First-principles data

Q: What does HSE06, on r2SCAN's cells give for cesium vanadium nitride (CsVN2) in Fd-3m?
A: The pressure derivative of the HSE06 energy gap is 18.8 meV per GPa and the dE_g/d(ln V) (HSE06) is -2.18 eV.

Q: What does HSE06, on r2SCAN+rVV10's cells give for Rb3DyO3 in C2/m (remark: 4f levels left out)?
A: The pressure derivative of the HSE06 energy gap is 57.4 meV per GPa and the volume deformation potential aV of the HSE06 gap is -1.72 eV.

Task: estimate the HSE06, on r2SCAN's cells result for magnesium titanium nitride (MgTiN2) in R-3m.
Answer: pressure derivative of the HSE06 energy gap -5.5 meV per GPa and dE_g/d(ln V) (HSE06) 1.19 eV